wolframite-type NiMoO4, +1.2% uniaxial strain along [100]; r2SCAN+rVV10 (remark: not the ground state); magnetic moment: 0.33 μB per atom
CdZn3Hg2S5Se [Cm], +3.6% biaxial strain in the (001) plane; LDA; energy relative to the unstrained cell: 20.78 meV/atom; mean in-plane stress, positive in tension: 4.141 GPa
InSCl [P21/m]; rVV10 (remark: doubtful: it relaxed to a cell whose proportions differ from the given one's by over 8%); theoretical band gap: 1.60 eV
Ga3AlSb2As2 [Pmm2]; HSE06 (remark: doubtful: it includes the strain energy of another functional's geometry); formation energy: -0.34 eV per atom